Calculations on interstitial sodium near the Si(001)/SiO2 interface (model 2) (0.3 Å into the amorphous SiO2 from interface 1, bonded to 5 O at charge +1) with TASK (remark: one site in one model; shallow levels aren't counted) yield a stable charge across the gap of Si of 1 e. With TASK, we obtain for a vacant Si site near the boundary between HfSiO4 and a Si(001) substrate (3.1 Å into the Si from interface 1, the upper (001) face of Si against HfSiO4) (remark: one site in one model; shallow levels aren't counted; includes a wider rearrangement of the stack; the defect moves or rebonds away from this site) a stable charge across the gap of Si of 0.00 e.